unmodified TiN (100) surface, ordered monolayer of the phosphonic acid C6H6F9O3P (R-PO(OH)2 → RPO3H* + ½ H2, R = 1H,1H,2H,2H-perfluorohexyl), 3.74 molecules per square nanometre, with 2 in the computational cell | rev-vdW-DF2 (remark: this kind of calculation missed its lab check; such tilts were far too large) | mean tilt of the tails from the surface normal: 26.5 degrees
hydroxylated wurtzite ZnO(0001), with 5.6 bridging OH per nm², ordered monolayer of the aminosilane C10H17NSi (O-H* + R-SiMe2(NMe2) → O-SiMe2R* + HNMe2, R = phenyl), 2.22 molecules per nm², 2 per cell | rev-vdW-DF2 (remark: this kind of calculation missed its lab check; the polar slab has an unscreened field; such tilts were far too large) | mean tilt of the tails from the surface normal: 50.5 degrees
bare tetragonal SrTiO3(001), TiO2-ended, ordered monolayer of the alcohol C4H10O (R-OH → RO* + H*, R = butyl, H* on a surface anion), 4.95 molecules per square nanometre, with 3 in the computational cell | rev-vdW-DF2 (remark: this kind of calculation missed its lab check; such tilts were far too large; protons moved, so the layer isn't quite the equation's product) | mean tilt of the tails from the surface normal: 33.7 degrees
unmodified MgO (100) surface, ordered monolayer of the thiol C8H18S (R-SH → RS* + H*, R = octyl, H* on a surface anion), 3.25 molecules per square nanometre, with 2 in the computational cell | rev-vdW-DF2 (remark: this kind of calculation missed its lab check; such tilts were far too large; protons moved, so the layer isn't quite the equation's product) | mean tilt of the tails from the surface normal: 55 degrees
uncoated beta-Ga₂O₃(010), ordered monolayer of the phosphonic acid C10H6F17O3P (R-PO(OH)2 → RPO3H* + H*, R = 1H,1H,2H,2H-perfluorodecyl, H* on a surface anion), 2.91 molecules per square nanometre, with 2 in the computational cell | rev-vdW-DF2 (remark: this kind of calculation missed its lab check; such tilts were far too large; protons moved, so the layer isn't quite the equation's product; includes a rearrangement of the surface) | mean tilt of the tails from the surface normal: 41.5 degrees
bare (1̄11) surface of the monoclinic polymorph of ZrO₂, ordered monolayer of the sulfonic acid C6H6O3S (R-SO3H → RSO3* + H*, R = phenyl, H* on a surface anion), 4.51 molecules per square nanometre, with 2 in the computational cell | rev-vdW-DF2 (remark: this kind of calculation missed its lab check; such tilts were far too large) | mean tilt of the tails from the surface normal: 21.5 degrees
unmodified RuAl (110) surface, ordered monolayer of the carboxylic acid C5H10O2 (R-COOH → RCOO* + ½ H2, R = butyl), 5.32 molecules per square nanometre, with 2 in the computational cell | rev-vdW-DF2 (remark: this kind of calculation missed its lab check; r2SCAN+rVV10's magnetism here may be an artefact; such tilts were far too large) | mean tilt of the tails from the surface normal: 38 degrees
unmodified AlN (101̄0) surface, ordered monolayer of the alcohol C8H18O (R-OH → RO* + H*, R = octyl, H* on a surface anion), 2.59 molecules per square nanometre, with 2 in the computational cell | rev-vdW-DF2 (remark: this kind of calculation missed its lab check; such tilts were far too large) | mean tilt of the tails from the surface normal: 66 degrees
clean Ni(111) single-crystal surface, ordered monolayer of the carboxylic acid C7HF5O2 (R-COOH → RCOO* + ½ H2, R = pentafluorophenyl), 3.21 molecules per square nanometre, with 2 in the computational cell | rev-vdW-DF2 (remark: this kind of calculation missed its lab check; such tilts were far too large) | mean tilt of the tails from the surface normal: 7 degrees
clean Cu(100) single-crystal surface, ordered monolayer of the phosphonic acid C11H26NO3P (R-PO(OH)2 → RPO3H* + ½ H2, R = 11-aminoundecyl), 5.26 molecules per square nanometre, with 2 in the computational cell | rev-vdW-DF2 (remark: this kind of calculation missed its lab check; such tilts were far too large; a proton has passed between the heads, so the equation gives their average form) | mean tilt of the tails from the surface normal: 24 degrees
bare CoSi2(111), ending in a Si-Co-Si trilayer, ordered monolayer of the carboxylic acid C19H38O2 (R-COOH → RCOO* + ½ H2, R = octadecyl), 4.1 molecules per square nanometre, with 2 in the computational cell | rev-vdW-DF2 (remark: this kind of calculation missed its lab check; such tilts were far too large) | mean tilt of the tails from the surface normal: 44.5 degrees
unmodified RuO₂ (110) surface, ordered monolayer of the thiol C18H38S (R-SH → RS* + H*, R = octadecyl, H* on a surface anion), 3.4 molecules per square nanometre, with 2 in the computational cell | rev-vdW-DF2 (remark: this kind of calculation missed its lab check; r2SCAN+rVV10's magnetism here may be an artefact; such tilts were far too large; without spin, though the layer may be magnetic) | mean tilt of the tails from the surface normal: 53 degrees
clean Ir(111) single-crystal surface, ordered monolayer of the carboxylic acid C7H6O2 (R-COOH → RCOO* + ½ H2, R = phenyl), 4.49 molecules per square nanometre, with 2 in the computational cell | rev-vdW-DF2 (remark: this kind of calculation missed its lab check; such tilts were far too large) | mean tilt of the tails from the surface normal: 13 degrees
bare GaN(10-10), ordered monolayer of the carboxylic acid C7HF5O2 (R-COOH → RCOO* + H*, R = pentafluorophenyl, H* on a surface anion), 2.43 molecules per nm², 2 per cell | rev-vdW-DF2 (remark: this kind of calculation missed its lab check; such tilts were far too large) | mean tilt of the tails from the surface normal: 60.5 degrees
bare WC(0001), ending in W, ordered monolayer of the thiol C6H6S (R-SH → RS* + ½ H2, R = phenyl), 4.55 molecules per square nanometre, with 2 in the computational cell | rev-vdW-DF2 (remark: this kind of calculation missed its lab check; such tilts were far too large) | mean tilt of the tails from the surface normal: 3.5 degrees
clean Ag(111) single-crystal surface, ordered monolayer of the alcohol C12H26O (R-OH → RO* + ½ H2, R = dodecyl), 3.97 molecules per square nanometre, with 2 in the computational cell | rev-vdW-DF2 (remark: this kind of calculation missed its lab check; such tilts were far too large) | mean tilt of the tails from the surface normal: 45 degrees
bare Rh(111), ordered monolayer of the phosphonic acid C4H11O3P (R-PO(OH)2 → RPO3* + H2, R = butyl), 4.6 molecules per nm², 2 per cell | rev-vdW-DF2 (remark: this kind of calculation missed its lab check; such tilts were far too large) | mean tilt of the tails from the surface normal: 41.5 degrees
clean Ru(0001) single-crystal surface, ordered monolayer of the phosphonic acid C18H39O3P (R-PO(OH)2 → RPO3H* + ½ H2, R = octadecyl), 4.54 molecules per square nanometre, with 2 in the computational cell | rev-vdW-DF2 (remark: this kind of calculation missed its lab check; such tilts were far too large) | mean tilt of the tails from the surface normal: 40.5 degrees
bare (001) surface of the monoclinic polymorph of HfO₂, ordered monolayer of the carboxylic acid C12H22O2 (R-COOH → RCOO* + H*, R = undec-10-enyl, H* on a surface anion), 2.53 molecules per square nanometre, with 2 in the computational cell | rev-vdW-DF2 (remark: this kind of calculation missed its lab check; such tilts were far too large; includes a rearrangement of the surface) | mean tilt of the tails from the surface normal: 63.5 degrees